Calculated properties

* TiTeSe2S2 [P-1, triclinic], +3.6% biaxial strain parallel to (100): HSE03 calculated band gap 0.62 eV
* Mn2CoSn [F-43m], +1.2% uniaxial strain along [111]: HSE03 calculated band gap 0.00 eV
* Sn3S5Se [Cm, monoclinic]: r²SCAN+D3(BJ) calculated band gap 1.45 eV
* Rb2K3AuO2Te [Pmm2, orthorhombic], fixed Rb2K3AgO2Te cell: HSE06 calculated band gap 2.43 eV
* intermetallic Zr2AgZn [P4/mmm, tetragonal]: HSE06 calculated band gap 0.00 eV
* Na2Al2SSe3 [C2, monoclinic]: DSH calculated band gap 4.79 eV
* TaSi [Pnma], -1% uniaxial strain along [001]: r2SCAN calculated band gap 0.00 eV
* ScBS3 [C2/m, monoclinic]: GW (G₀W₀@HSE06) calculated band gap 2.43 eV
* Hf2MoC3 (hafnium molybdenum carbide) [C2/m, monoclinic]: HSE06 calculated band gap 0.00 eV
* HfSnS4 (hafnium tin sulfide) [C2/c, monoclinic]: HSE06 calculated band gap 1.52 eV
* InAl2N3 (indium aluminum nitride) [P-3m1, trigonal]: SG4 calculated band gap 2.54 eV
* GaAl5As5Sb [P3m1, trigonal]: HISS calculated band gap 1.28 eV
* ordered Hg0.5Zn0.5Te [P-4m2, tetragonal]: LAK calculated band gap 0.49 eV
* BeZn2STe2 [P6_3mc, hexagonal], under biaxial strain of +3% in the (11-20) plane, other dimensions fixed: HSE06 calculated band gap 1.22 eV
* LuZnPO [R-3m, rhombohedral]: TASK calculated band gap 2.09 eV
* intermetallic SrAu2Ga [C2/m, monoclinic], fixed SrCu2Ga cell: WC calculated band gap 0.00 eV